## CuBiSCl2 (Cmcm, #63), neutral Bi_S, 30-atom host supercell, chemical potentials taken from the elemental phases
PBE+D3(BJ) results
E_f: 2.31 eV

## LiFeP (P4/nmm, #129), neutral Fe_Li, 24-atom host supercell, chemical potentials taken from the elemental phases
MACE-MPA-0 (machine-learned potential) results
E_f: 1.48 eV

## zinc-blende GaP (F-43m), neutral Ga-on-P antisite, 32-atom cell, Ga-rich
GGA-PBEsol results
E_f: 1.87 eV

## Sc2In2AlN5 (C2/m, #12), neutral V_N (next to 2 In and 4 Sc), 30-atom host supercell, chemical potentials taken from the elemental phases
GGA-PBEsol results
E_f: 2.54 eV

## orthorhombic tridymite (silicon dioxide) (C2221, #20), neutral V_Si, 36-atom simulation cell, Si-rich chemical potentials
GGA-PBEsol results
remark: doubtful
E_f: 14.81 eV

## Mg4HfTiO8 (C2/m, #12), neutral V_O (next to 1 Hf and 3 Mg), 28-atom host supercell, chemical potentials taken from the elemental phases
GGA-PBEsol results
E_f: 6.46 eV

## In5AlSb6 (Pmm2), neutral In-on-Sb antisite (site 3 of 4), 24-atom cell, from the pure elements
GGA-PBEsol results
E_f: 1.29 eV

## chalcopyrite copper gallium selenide, neutral V_Cu, 32-atom host supercell, chemical potentials taken from the elemental phases
GGA-PBE results
E_f: 0.43 eV